Calculated properties

RPBE on r²SCAN+rVV10 geometries predicts that a wurtzite Al0.67Sc0.33N(0001) film sandwiched between two Mo(110) electrodes under short-circuit boundary conditions (8 cation planes thick, ordered alloy with zigzag chains of the rarer cation, bcc Mo strained to fit the film, abrupt single-domain model, with 1 N removed and 1 O added for each outermost cation at its top interface, polarized away from the top interface) (remark: not checked against measurements) has an internal electric field along the film normal (positive along the polarization) of 2.5 MV/cm. ωB97M-V//ωB97X-D3(BJ) gives the gas-phase protolysis Pt(MeCp)(CH3)3 + PH3 → Pt(CH3)3(PH2) + MeCpH (MeCpH: 1-methylcyclopentadiene) (remark: this method missed its lab check on transition metals' reaction enthalpies; a species has a lower, rearranged form) an enthalpy of reaction at 298 K of 124.5 kJ/mol, a reaction Gibbs energy ΔrG at 100 °C and 1 bar of 107.8 kJ/mol, a reaction Gibbs energy ΔrG at 200 °C and 1 bar of 102.7 kJ/mol, a reaction Gibbs energy ΔrG at 300 °C and 1 bar of 97.6 kJ/mol and a reaction Gibbs energy ΔrG at 400 °C and 1 bar of 92.4 kJ/mol. rev-vdW-DF2 gives a 3-layer stack of α-In2Se3-type Ga2Se3 (fourfold side down) in AbBcA BcCaB CaAbC stacking (sites lettered from the bottom, anions in capitals) (remark: not checked against measurements) a lattice constant (fixed at the monolayer value) of 3.808 Å. ωB97M-V//r²SCAN+rVV10 gives InMe3 adsorbed on bare Si(111), with adatoms and rest atoms (2×2) (coverage 0.65 per nm², intact) (remark: the same calculation in r2SCAN+rVV10 missed its lab check; at best metastable, as a reacted form is lower in r2SCAN+rVV10) an Ead (negative values indicate attraction to the surface) of -1.16 eV. HISS gives a Si dangling bond (backed by three Si) near the interface of HfO2 on Si(001) (0.7 Å into the Si from interface 2, the lower (001) face of Si against HfO2, total charge 0, reaction: Si-Cl + H2O → Si-OH + HCl) (remark: one path at one site in one model; an end point may not be fully relaxed; the path dips below its end; not checked against measurements) an ETS − EFS of 1.30 eV and a reaction energy (negative = exothermic) of -0.29 eV. HISS predicts that Al2O3/Al0.25Ga0.75N(0001) interface with a nearby nitrogen vacancy (1.5 Å into the Al0.25Ga0.75N from interface 1, the Ga face, (0001), of Al0.25Ga0.75N against Al2O3) (remark: one site in one model; the defect moves or rebonds away from this site; a lower state of another sort isn't counted; the same calculation in HSE06 missed its lab check) has a (+3/+1) charge transition level above the VBM of Al0.25Ga0.75N of 2.09 eV. transition-state theory on r²SCAN+rVV10 predicts that the reaction H(g) + NH2* → NH* + H2(g) (abstraction by a radical) at a surface C atom on diamond (111) (H-terminated apart from the reacting site) (a neighbouring C bears H, 0.88 nm² cell) (remark: this method missed its lab check on barriers) has a log10 of the reaction rate per free site in s⁻¹ from the gas at 1 Torr and 700 °C of 4.5, a log10 of the reaction rate per free site in s⁻¹ from the gas at 1 Torr and 900 °C of 4.6 and a log10 of the reaction rate per free site in s⁻¹ from the gas at 1 Torr and 1100 °C of 4.7. rev-vdW-DF2 predicts that the surface reaction (CH3)3CNH2_ads → CH3C(CH2)(CH3)NH2_ads + H_ads on Ru(0001) with 7.9 × 10¹⁴ cm⁻² of preadsorbed CO (1.02 nm² cell) (remark: this method missed its lab check on clean surfaces' barriers; any barrier to entering the layer is left out) has an ETS relative to the gas-phase reactant of -1.35 eV. LAK on r²SCAN geometries gives a Zn atom (bonded to 4 O; 3.49 Å from the defect) at interstitial H (charge -1; as a hydroxyl; nearest metals Zn at 2.5 Å, Zn at 2.7 Å, In at 2.7 Å, In at 3.0 Å and In at 3.0 Å) in amorphous In-Zn oxide (In:Zn = 2:1) (remark: such values missed their lab check; a learned potential made the glass; the structure isn't a minimum in HSE06; it may ionize in a larger cell; metals trap two of the electrons, and in HSE06 such forms are almost never as stable as charge +1; includes a lasting rearrangement of the glass) an electric quadrupole interaction constant C_Q(⁶⁷Zn) of -23.4 MHz. CCSD(T)//ωB97X-D3(BJ) gives the gas-phase formation of AlH2(CH3) and GeH3CH3 from AlH(CH3)2 and GeH4 via ligand exchange (remark: not checked against measurements) an enthalpy of reaction at 298 K of 14.0 kJ/mol. ωB97M-V/C-PCM//B3LYP-D4 gives Si–O bond cleavage in water of the SiON model cluster Si(NH2)(OH)2–OSiH3 by F⁻ accompanied by NH4⁺ (3 further explicit waters, etchant at 1 mol/L, its parts already together, associative path) (remark: this method missed its lab check) a Gibbs energy change ΔG for forming the prereaction complex from the separated reactants at 25 °C of 12.3 kJ/mol, a G(TS1) − G(separated reactants) for Si–F formation at 25 °C of 34.4 kJ/mol, a ΔG(separated reactants → intermediate adduct) at 25 °C of 18.1 kJ/mol, a G_rel(TS2) at 25 °C (Si–O bond rupture, isolated reactants = 0) of 56.6 kJ/mol and a ΔG(separated reactants → product complex) at 25 °C of 1.4 kJ/mol. transition-state theory on HSE06-D3(BJ)//r²SCAN+rVV10 with a ωB97M-V cluster correction predicts that the reaction Si-O-H* + AlMe3 → Si-O-AlMe2* + CH4 (next cycle's ligand exchange; following O-H* + SiCl4 → O-SiCl3* + HCl and then O-SiCl3* + H2O → O-SiCl2(OH)* + HCl and then O-SiCl2(OH)* + H2O → O-SiCl(OH)2* + HCl and then O-SiCl(OH)2* + H2O → O-Si(OH)3* + HCl; the grafted Si is bonded to one O of the surface) on α-cristobalite SiO2(101) with a single-silanol surface concentration of 4.9 × 10¹⁴ cm⁻² (1.63 nm² cell) (remark: r2SCAN+rVV10 missed its lab check on barriers) has a log10 of the reaction rate per free site (s⁻¹) from the gas phase at 1 Torr and 400 °C of 4.5, a lg(k/s⁻¹) for passage over the barrier from the adsorbed state at 100 °C of 5.8, a lg(k/s⁻¹) for passage over the barrier from the adsorbed state at 200 °C of 7.4, a lg(k/s⁻¹) for passage over the barrier from the adsorbed state at 300 °C of 8.4 and a lg(k/s⁻¹) for passage over the barrier from the adsorbed state at 400 °C of 9.1. r2SCAN gives an O atom (bonded to 1 Ga and 3 Zn; 3.50 Å from the defect) at interstitial H (charge -1; as a hydroxyl; nearest metals Ga at 2.4 Å, Ga at 2.6 Å, Ga at 2.8 Å, Ga at 2.9 Å and Ga at 3.1 Å) in amorphous Ga-Zn oxide (Ga:Zn = 2:1) (remark: not checked against measurements; a learned potential made the glass; metals trap two of the electrons; without the cell's charged background, about 0.2 eV higher per unit of positive charge; with the core hole its sign may differ) an initial-state chemical shift of the O 1s binding energy from its mean in the defect-free film of 0.39 eV and an initial-state O 1s core-level binding energy shift relative to the same atom in the defect-free structure of 0.08 eV. DD-r²SCAN predicts that a pair made of a substitutional Fe impurity at the Ga site and a substitutional Be impurity at the Ga site in wurtzite GaN [P6_3mc] (in its lowest form at each charge) (remark: its two charges lie on unlike sites or axes; not checked against measurements) has a charge-state transition level (+1/0) referenced to the VBM of 0.16 eV, a pressure coefficient of ε(+1/0) − EV of 2 meV/GPa and a pressure coefficient of EC − ε(+1/0) of 36 meV/GPa. binary-encounter-Bethe (BEB) theory on Hartree-Fock orbitals with an ωB97M-V threshold gives gaseous RuH2(CO)2 (name: dicarbonyldihydridoruthenium) (remark: not checked against measurements) an electron-impact ionisation rate coefficient for Maxwellian electrons at kT = 2 eV of 4.9e-16 m³/s, an electron-impact ionisation rate coefficient for Maxwellian electrons at kT = 3 eV of 3.2e-15 m³/s and an electron-impact ionisation rate coefficient for Maxwellian electrons at kT = 5 eV of 1.8e-14 m³/s. HISS predicts that HfO2/GaN(0001) interface with a nearby nitrogen vacancy (1.5 Å into the GaN from interface 1, the Ga face, (0001), of GaN against HfO2, total charge +2, reaction: H in the N vacancy → the vacancy + H on a nearby anion) (remark: one path at one site in one model; an end point may not be fully relaxed; the path dips below its start; the reactants have a lower arrangement; the products have a lower arrangement; not checked against measurements) has a reaction energy (negative = exothermic) of 1.24 eV.